Simulation summary

According to r²SCAN+rVV10 with HSE06 band edges, TaON(100) with a Cu(100) overlayer (remark: this method failed a lab check: a barrier's change between two metals on one substrate) has an electron barrier of 0.367 eV and a hole barrier of 2.71 eV.

At the r²SCAN+rVV10 level, the Cu2ZnGeSe4(001)/SiO2(001) (I-42d) interface shows a shortest distance across of 1.93 Å.

According to r²SCAN+rVV10, the ZrGe(110)/Si(100) interface has a shortest distance across of 2.37 Å and an interface dipole of -0.975 eV.

At the r²SCAN+rVV10 level, the PbSe(100)/hexagonal BN(0001) interface, fit 2 shows a work of separation of 0.354 J/m², a shortest distance across of 3.50 Å and an interface dipole of 0.310 eV.

At the r²SCAN+rVV10 level, the CaZn2P2(0001)/KI(100) interface shows a work of separation of 0.325 J/m², a shortest distance across of 2.91 Å and an interface dipole of 0.854 eV.

According to r²SCAN+rVV10, the hexagonal NbN(10-11)/MnSe(100) interface (remark: this method failed a lab check: work of separation) has a work of separation of 2.34 J/m².

At the a dielectric-dependent hybrid + spin-orbit coupling level, a β-(AlxGa1−x)2O3 (x = 0.125)/β-AlGaO3 heterostructure, coherently strained to (−201)-oriented β-Ga2O3 (remark: this method failed a lab check: barrier for holes) shows a hole barrier from the first layer into the second of 0.147 eV.

According to r²SCAN+rVV10, the WB(001)/HgIn(10-14) interface, fit 2 has a work of separation of 1.80 J/m², a shortest distance across of 2.54 Å and a contact potential of 0.503 eV.

At the r²SCAN+rVV10 level, the hexagonal BN(0001)/OsP2(010) interface shows a work of separation of 0.343 J/m², a shortest distance across of 3.38 Å and an interface dipole of -0.325 eV.

According to r²SCAN+rVV10, Fm-3m Pt(111) on P63/m Sr3GaN3(0001) has a shortest distance across of 2.21 Å and an interface dipole of 3.11 eV.

At the r²SCAN+rVV10 with HSE06 band edges level, PdSe2(001) with a Co2MnGe(100) overlayer (remark: this method failed a lab check: a barrier's change between two metals on one substrate) shows a hole barrier of 0.319 eV.

At the r²SCAN+rVV10 with HSE06 band edges level, RbLaS2(0001) with a PtCoO2(0001) overlayer (remark: this method failed a lab check: a barrier's change between two metals on one substrate) shows an electron barrier of 3.06 eV and a hole barrier of 0.371 eV.